Calculated properties

trigonal AlMnLa₂Si₂ (space group No. 164) by r²SCAN => density 4.94 g/cm^3, E_compound − E_competing phases 67 meV/atom, cohesive energy 4.62 eV atom⁻¹, electronic DOS g(EF) 0.39 per eV per atom
CeTm2O4 (space group R-3m) by r2SCAN+U => density 9.37 g/cm^3, E_compound − E_competing phases 59 meV/atom, electronic DOS g(EF) 0.15 per eV per atom
tetragonal NiGeF₇ (space group No. 87) by r2SCAN+U+rVV10 => density 4.29 g/cm^3, electronic DOS g(EF) 0.034 per eV per atom
orthorhombic CSb₇ (space group No. 69) by r2SCAN+rVV10 => density 6.61 g/cm^3, E_compound − E_competing phases 280 meV/atom, cohesive energy 3.13 eV atom⁻¹, electronic DOS g(EF) 0.35 per eV per atom
AlMoO3(PO4) (space group R3) by r2SCAN+rVV10 => density 3.04 g/cm^3, E_compound − E_competing phases 51 meV/atom, cohesive energy 5.84 eV atom⁻¹
In2Te3 (space group Cc) by r2SCAN+rVV10 => density 5.66 g/cm^3, E_compound − E_competing phases -7 meV/atom, cohesive energy 2.98 eV atom⁻¹ [expt.: In2Te3 (F-43m): cohesive energy 2.72 eV per atom (heats of formation); In2Te3 (cubic, F-43m): density 5.75 g/cm³ (298 K)]
cubic AgCs₂I (space group No. 225) by r²SCAN => density 4.41 g/cm^3, E_compound − E_competing phases 75 meV/atom, cohesive energy 2.19 eV atom⁻¹
tetragonal Al₂Fe₂YLaSr₂O₁₁ (space group No. 123) by r2SCAN+U => density 5.44 g/cm^3, E_compound − E_competing phases 78 meV/atom
Ag2Cd5SnO8 (space group I4/mmm) by r²SCAN => density 8.09 g/cm^3, E_compound − E_competing phases 155 meV/atom, cohesive energy 3.34 eV atom⁻¹, electronic DOS g(EF) 0.15 per eV per atom
tetragonal Ga₂TeSe₂ (space group No. 109) by r2SCAN+rVV10 => density 4.98 g/cm^3, E_compound − E_competing phases -10 meV/atom, cohesive energy 3.38 eV atom⁻¹
Ag5S3 (space group P1) by r2SCAN+rVV10 => density 6.79 g/cm^3, E_compound − E_competing phases 38 meV/atom, cohesive energy 3.20 eV atom⁻¹
trigonal TcCu₂F₆ (space group No. 162) by r²SCAN => density 5.14 g/cm^3, E_compound − E_competing phases 106 meV/atom, cohesive energy 4.02 eV atom⁻¹
SnSF2 (space group P1) by r2SCAN+rVV10 => density 3.82 g/cm^3, E_compound − E_competing phases 73 meV/atom, cohesive energy 3.90 eV atom⁻¹
Re3Si (space group R-3c) by r²SCAN => density 16.54 g/cm^3, cohesive energy 6.73 eV atom⁻¹, electronic DOS g(EF) 0.595 per eV per atom
orthorhombic Co₃VP₃ (space group No. 55), NSP calculation by r2SCAN+rVV10 => density 6.40 g/cm^3, cohesive energy 4.90 eV atom⁻¹, electronic DOS g(EF) 0.887 per eV per atom
trigonal FeScGeTe (space group No. 156) by r²SCAN => density 5.44 g/cm^3, E_compound − E_competing phases 341 meV/atom, cohesive energy 4.16 eV atom⁻¹, electronic DOS g(EF) 0.32 per eV per atom
AlMo3O6 (space group R-3) by r2SCAN+U => density 6.18 g/cm^3, E_compound − E_competing phases 29 meV/atom
monoclinic SiSe₃ (space group No. 7) by r2SCAN+rVV10 => density 3.93 g/cm^3, E_compound − E_competing phases 30 meV/atom, cohesive energy 3.58 eV atom⁻¹
tetragonal Mn₂ZnSiS₅ (space group No. 139) by r2SCAN+rVV10 => density 3.42 g/cm^3, E_compound − E_competing phases 268 meV/atom, cohesive energy 3.91 eV atom⁻¹
Ni2Al5 (space group C2/c) by r²SCAN => density 4.23 g/cm^3, E_compound − E_competing phases 46 meV/atom, cohesive energy 4.32 eV atom⁻¹, electronic DOS g(EF) 0.27 per eV per atom
cubic La₄Sb₃ (space group No. 220) by r2SCAN+rVV10 => density 6.75 g/cm^3, E_compound − E_competing phases -1 meV/atom, cohesive energy 4.93 eV atom⁻¹, electronic DOS g(EF) 1.14 per eV per atom
orthorhombic Ga₃MnO₆ (space group No. 73) by r2SCAN+U => density 5.91 g/cm^3, E_compound − E_competing phases 26 meV/atom
Ba3Ti3H2O6 (space group Cmcm) by r²SCAN => density 5.33 g/cm^3, E_compound − E_competing phases 12 meV/atom, cohesive energy 5.57 eV atom⁻¹, electronic DOS g(EF) 0.26 per eV per atom
monoclinic Ag₃F₈ (space group No. 14) by r²SCAN => density 5.27 g/cm^3, E_compound − E_competing phases 33 meV/atom, cohesive energy 2.59 eV atom⁻¹